First-principles data

crystal & space group & system & theory & specific surface energy [J/m2] \\
\hline
tetragonal intermetallic ScCoGa5 & P4/mmm, no. 123 & (001) slab, spin-unpolarized & r²SCAN & 1.24 \\